{"formula": "LiBaP", "sg": "P4/nmm", "xc": "r²SCAN+rVV10", "E_form [eV/atom]": -1.1}
{"formula": "scandium oxyhydroxide (ScO(OH))", "sg": "Cmc2_1, orthorhombic", "experiment": "ScO(OH) (orthorhombic, Cmcm): density = 3020 kg/m³", "xc": "r²SCAN+rVV10", "density ρ [g/cm³]": 3.10, "energy above the convex hull of competing phases [meV/atom]": 15}